InGaZnO4 in the amorphous state, Zn atom (with a share of the trapped electrons; neighbours O at 2.00, 2.02 and 2.05 Å; nearest metal Zn at 2.51 Å; 1.75 Å from the defect) at an O vacancy (charge 0; the missing O was bonded to 1 Ga and 3 Zn; nearest metals Zn at 1.7 Å, Zn at 1.8 Å, Ga at 1.8 Å, Zn at 2.6 Å and In at 3.4 Å) by r2SCAN (remark: a learned potential made the glass) => sphere-projected s population difference for the same atom (defective minus defect-free) 0.05
gas-phase reaction NH3 + cyclo[CH2SiH2CH2SiH2] → CH3SiH2CH2SiH2NH2, second reactant: a molecular model of a carbosilane ring of two Si; surface modeled: a low-k organosilicate by PW6B95-D3(BJ)//ωB97X-D3(BJ) (remark: not checked against measurements) => H(products) − H(reactants) at 298 K -123.5 kJ/mol
gallium(III) arsenide, native As interstitial (As(i)), most stable geometry for each charge state by r2SCAN => Ω_rel for q = -1 with EF at the valence-band maximum 28.7 Å^3, ΔV_rel (q = -1, EF = EC) 11.0 Å^3, minimum dE_f/dε over defect orientations for biaxial tensile strain in the (001) plane, q = -1, EF at the VBM -223 meV/%, max. slope of formation energy vs. (001) biaxial tensile strain across orientational variants of the defect, q = -1, EF = VBM -64 meV/%, dE_f/dε for uniaxial stress ∥ [110] (ε > 0 in tension, q = -1, EF = E_VBM, min. over orientations) -109 meV/%, max. dE_f/dε over orientations (uniaxial stress ∥ [110], tensile ε > 0, q = -1, EF = E_VBM) -32 meV/%
amorphous In-Ga oxide (In:Ga = 1:2), Ga atom (neighbours O at 1.82, 1.87 and 1.90 Å; nearest metal Ga at 3.11 Å; 1.67 Å from the defect) with the most spin in its sphere at an O vacancy (charge +1; the missing O was bonded to 1 In and 2 Ga; nearest metals Ga at 1.7 Å, In at 2.1 Å, Ga at 2.5 Å, In at 3.1 Å and Ga at 3.6 Å) by LAK on r2SCAN geometries (remark: not checked against measurements; a learned potential made the glass; the isotropic part lacks core polarization; this form is never the stable one in HSE06) => Fermi contact term of the ⁶⁹Ga nucleus 1388 MHz, principal hyperfine parameter Aii(⁶⁹Ga), smallest by absolute value 1326 MHz, principal value of A(⁶⁹Ga) with the second-largest magnitude 1328 MHz, ⁶⁹Ga hyperfine coupling Azz (largest-magnitude principal value) 1510 MHz
the gas-phase reaction CoH(PF3)4 → CoH(PF3)3 + PF3 by RPBE//PBE0-D3(BJ) (remark: the same calculation in ωB97M-V missed its lab check) => 298 K enthalpy of reaction 135.5 kJ/mol
reaction Ru(C2H5)Cp(CO)2* + O* → Ru(cyclo[CCHCHCHCH])(C2H5)(CO)2* + OH* on Ru(10-15) by optB88-vdW//rev-vdW-DF2 (remark: this method puts whole depositions too far uphill) => ΔrE for separately adsorbed species -0.95 eV
gaseous CdBr⁻, singlet, anion of: cadmium monobromide by ωB97X-D3(BJ) => Cd–Br separation 2.844 Å
O_i defect in amorphous In-Ga-Zn oxide, cation ratio In:Ga:Zn = 2:1:1, site relaxing to a peroxide at q = 0, d(O–Ga) = 2.01 Å and d(O–In) = 2.18 Å on the first O, d(O–In) = 2.20, 2.21, 2.60 Å on the second by HSE06 (remark: a learned potential made the glass; not checked against measurements, and a related check on crystals missed; one site in one model) => (2−/0) CTL above the VBM 1.84 eV
IrLiB [Fddd], crystal structure from r²SCAN, cell edges a, b, c in order of increasing length by r2SCAN + SOC => ballistic conductance per unit area across the (111) plane 0.128 ×10¹⁵ S/m²
Zn in place of one Ni atom 0.3 Å below the Ni/Si-terminated NiSi(111) surface, axes b < a < c, Zn relaxes off the site by RPBE on rescaled rev-vdW-DF2 geometries (remark: the same calculation in rev-vdW-DF2 missed its lab check on pure metals) => reaction energy for substituting Zn for Ni, consuming solid Zn and forming ferromagnetic solid Ni 0.87 eV, segregation energy relative to the equivalent site 4.0 Å below the surface (negative if this site is favored) -1.12 eV
GaAs (space group F-43m) doped with 8.1×10²⁰ cm⁻³ S occupying 3.7% of the As sublattice, periodic neutral impurities, r2SCAN lattice of the undoped host, spin-orbit coupling neglected by r2SCAN (remark: the same calculation in HSE06 missed its lab check) => calculated doping-induced band gap change between the host-like band edges -0.136 eV
rock salt Zn0.67Mg0.33O with Y on 8.33% of the cation sites and compensating vacancies on 4.17% of the cation sites, stress-free, one quasi-random Zn26Mg16Y4O48 cell by r2SCAN (remark: the same calculation in r2SCAN+rVV10 missed its lab check) => energy difference from the wurtzite phase, E − E_wurtzite 2.4 meV per formula unit
Al-terminated Al3Ti(110) surface with one Al atom at 1.1 Å depth replaced by Si by RPBE on rescaled rev-vdW-DF2 geometries (remark: the same calculation in rev-vdW-DF2 missed its lab check on pure metals) => reaction energy ΔE for host + Si(s) → Si-substituted host + Al(s) -0.14 eV, segregation energy relative to the equivalent site 4.0 Å below the surface (negative if this site is favored) 0.13 eV
amorphous SiO2 with 4.1 OH/nm², pivalic acid adsorbed, supercell area 1.45 nm², p_gas = 10 Pa by transition-state theory on ωB97M-V//r2SCAN+rVV10 (remark: not checked against measurements; one patch of a glass that a learned potential made; the slab has a lower form) => log10 of the equilibrium fractional coverage of the molecular (non-dissociated) precursor state at 250 °C, ignoring its reactions -2.7
rutile (titania), substitutional In impurity at the Ti site (InTi) by r2SCAN with HSE06 band edges (remark: a further charge may be stable; this method missed its lab check) => most positive stable charge 0.00 e, lowest thermodynamically stable charge state -1 e
rearranged form of bare monoclinic HfO2(001), recoil ejection of O from the surface, kick along the outward normal to the O atom, which has 2 O-Hf bonds to the surface and is outermost, 1.06 nm² cell at 0 K by r2SCAN molecular dynamics (remark: not checked against measurements) => outward kinetic energy of the emitted oxygen atom far from the surface, estimated for a recoil of 10.43 eV 0.33 eV, outward kinetic energy of the emitted oxygen atom far from the surface, estimated for a recoil of 13.89 eV 3.91 eV
scandium-doped AlN, hexagonal BN-like polymorph with planarity enforced, 25% cation-site doping, lattice-matched in plane to wurtzite (0001), biaxially strained by 0%, one SQS supercell (Al36Sc12N48) by PBEsol (remark: not checked against measurements) => relative energy with respect to the wurtzite film 240.2 meV per formula unit
amorphous HfSiO4, one Ar atom, at one cell's lowest site, centred 3.32 Å from the nearest atom of the undisturbed glass, closest contact Ar to O 3.37 Å, at rest by r2SCAN+rVV10 (remark: a learned potential made the glass) => net atomic charge on Ar (Bader) -0.01 e, largest atomic displacement u_max (glass atoms only) 0.05 Å, ΔE_strain of the amorphous host 0.00 eV
MoF6* dissociation to MoF5* + F* on B/Mo(110) with 23.2 B atoms/nm², 1.12 nm² of surface per periodic cell by rev-vdW-DF2 (remark: this method missed its lab check on clean surfaces' barriers; only an estimate, as no saddle converged) => transition-state energy relative to the gas-phase reactant -0.65 eV
Si dangling bond (backed by three N) with added Cl near the interface of SiO2 on Si3N4, 2.0 Å from interface 1 on the amorphous Si3N4 side by HSE06 (remark: one site in one model) => M_tot (spin) for charge state 0 0.00 μB, distance from the Cl atom to its nearest bonded neighbor, Si, in the 0 charge state 2.041 Å, IAO partial charge on Cl (charge state 0) -0.26 e
the reaction chd* → cyclo[CH2CHCHCHCHCH]* + H* on Ir(211), chd: 1,3-cyclohexadiene by rev-vdW-DF2 => dTS(C-H), breaking bond 1.39 Å, TS imaginary mode frequency with a frozen slab (absolute value) 545 cm^-1, q_Bader(ads) at the TS 0.03 e, ZPVE correction to the forward barrier height -0.15 eV
amorphous mixed oxide of indium, gallium and zinc in the atomic proportions 1:3:2, O atom (bonded to 2 In and 1 Zn at 1.89 to 2.18 Å), defect-free, melt-quenched sample 1 by r2SCAN with semicore states (remark: such values missed their lab check; a learned potential made the glass) => ¹⁷O NMR quadrupolar coupling parameter C_Q -2.12 MHz
hexagonal GaN, Ga-site Tc, M_tot = 1 μ_B at q = +1, M_tot = 0 μ_B at q = 0 by DD-r2SCAN + one-dimensional multiphonon theory with HSE06 coupling (remark: other routes probably dominate; depends on where the coupling is taken; such values missed their lab check badly, and real capture can be far faster) => electron-capture cross section of the +1 charge state at room temperature, direct multiphonon process 3.9e-18 cm²
5-layer stack of MoS2 in AbA BcB CaC BcB AbA stacking, sites labeled bottom to top, uppercase for anions and lowercase for cations by HSE06 on r2SCAN+rVV10 geometries (remark: not checked against measurements) => E_VBM(Γ) − E_vac (top side) -5.683 eV, layer-projected weight of the valence band maximum (VBM) on layer 1 from the bottom 4 %, layer-projected weight of the valence band maximum (VBM) on layer 2 from the bottom 24 %, layer-projected weight of the valence band maximum (VBM) on layer 3 from the bottom 43 %, layer-projected weight of the valence band maximum (VBM) on layer 4 from the bottom 24 %, layer-projected weight of the valence band maximum (VBM) on layer 5 from the bottom 4 %